Ga1 In4 P1 Sb4 in #8, +1% biaxial strain in the (010) plane | PBE | energy relative to the unstrained cell 1.446 meV/atom | mean in-plane stress, positive in tension 0.850 GPa
Hf1 Si4 Ti2 Zr1 in #6, -1.5% uniaxial strain along [010] | PBEsol | energy relative to the unstrained cell 2.496 meV/atom | uniaxial stress, positive in tension -3.057 GPa
Al1 In3 N6 Sc2 in #69, +2.25% shear strain between [010] and [001] | r2SCAN | energy relative to the unstrained cell 2.871 meV/atom | shear stress 3.504 GPa
ordered Hg0.5Zn0.5Se in #156, +2% biaxial strain in the (0001) plane, other dimensions held | r2SCAN | energy relative to the unstrained cell 7.373 meV/atom | mean in-plane stress, positive in tension 2.244 GPa
anhydrite (CaSO4) in #63, -1.6% biaxial strain in the (001) plane | PET-OMat-S (machine-learned potential) | energy relative to the unstrained cell 3.218 meV/atom | mean in-plane stress, positive in tension -2.569 GPa
Y2Sc2InN5 in R3m, +1.5% biaxial strain in the (0001) plane | PET-OMat-S+D3(BJ) (machine-learned potential) | energy relative to the unstrained cell 6.993 meV/atom | mean in-plane stress, positive in tension 5.684 GPa
Ag2 Li2 Nb1 O12 Ta3 in #146, +0.8% biaxial strain in the (0001) plane | PET-OMat-S (machine-learned potential) | energy relative to the unstrained cell 0.908 meV/atom | mean in-plane stress, positive in tension 1.516 GPa
C1 N1 Zr2 in #123, +2.4% biaxial strain in the (001) plane, other dimensions held | SevenNet-l3i5 (machine-learned potential) | energy relative to the unstrained cell 23.66 meV/atom | mean in-plane stress, positive in tension 11.57 GPa
WZ InAs, -1% biaxial strain in the (0001) plane | SevenNet-0 (machine-learned potential) | energy relative to the unstrained cell 1.358 meV/atom | mean in-plane stress, positive in tension -0.754 GPa
Ge2 Na1 Zn2 in #139, +2% uniaxial strain along [001] | MACE-MPA-0 (machine-learned potential) | energy relative to the unstrained cell 1.316 meV/atom | uniaxial stress, positive in tension 1.056 GPa
Fe3 Ga1 Ge1 Mn3 in #99, +0.75% biaxial strain in the (001) plane | MACE-MPA-0 (machine-learned potential) | energy relative to the unstrained cell 0.343 meV/atom | mean in-plane stress, positive in tension 0.567 GPa
ordered Hf0.25Ti0.75N in #12, +1.2% biaxial strain in the (100) plane | SevenNet-0 (machine-learned potential) | energy relative to the unstrained cell 3.105 meV/atom | mean in-plane stress, positive in tension 4.109 GPa
Co3NiSi8 in R-3m, +2% biaxial strain in the (10-10) plane, other dimensions held | PET-OMat-S (machine-learned potential) | energy relative to the unstrained cell 9.646 meV/atom | mean in-plane stress, positive in tension 5.590 GPa
Bi1 Sb1 Se1 Te2 in #8, +3% biaxial strain in the (001) plane, other dimensions held | PET-OMat-S+D3(BJ) (machine-learned potential) | energy relative to the unstrained cell 11.78 meV/atom | mean in-plane stress, positive in tension 1.728 GPa
Bi4 Sn1 Te7 in #164, +1.2% biaxial strain in the (0001) plane | GFN1-xTB (tight binding) | energy relative to the unstrained cell 1.377 meV/atom | mean in-plane stress, positive in tension 0.627 GPa
Cl2 Pb1 in #225, +3% uniaxial strain along [110], other dimensions held | MACE-MPA-0 (machine-learned potential) | energy relative to the unstrained cell 4.041 meV/atom | uniaxial stress, positive in tension 1.416 GPa
elpasolite Cs2LiYCl6 in Fm-3m, +1% biaxial strain in the (110) plane, other dimensions held | PBE | energy relative to the unstrained cell 0.656 meV/atom | mean in-plane stress, positive in tension 0.430 GPa
ordered Al0.75Ga0.25P in #8, +3.6% uniaxial strain along [010], other dimensions held | GFN1-xTB (tight binding) | energy relative to the unstrained cell 9.903 meV/atom | uniaxial stress, positive in tension 3.936 GPa
O6 Pb1 Sr1 Ti2 in #99, -3% uniaxial strain along [110] | PET-OMAD-S+D3(BJ) (machine-learned potential) (remark: doubtful: it relaxed to a cell whose proportions differ from the given one's by over 8%) | energy relative to the unstrained cell 8.739 meV/atom | uniaxial stress, positive in tension -8.024 GPa
Si1 Te1 Zr1 in #129, -1% uniaxial strain along [110] | PET-OMAD-S+D3(BJ) (machine-learned potential) | energy relative to the unstrained cell 1.162 meV/atom | uniaxial stress, positive in tension -1.793 GPa
Bi3 Ge1 Sc1 Se7 in #156, +3.6% shear strain between [0001] and [11-20] | LDA | energy relative to the unstrained cell 2.266 meV/atom | shear stress 0.718 GPa
SiO2 in P6222, +2.4% shear strain between [0001] and [11-20] | PBEsol | energy relative to the unstrained cell 0.264 meV/atom | shear stress 0.436 GPa
Pb3HfNb2O9 in Cmmm, -1.2% biaxial strain in the (001) plane | PBE (remark: doubtful) | energy relative to the unstrained cell 4.253 meV/atom
wurtzite ZnO in P63mc, -0.8% uniaxial strain along [1-100] | Tersoff (force field) | energy relative to the unstrained cell 0.321 meV/atom | uniaxial stress, positive in tension -1.054 GPa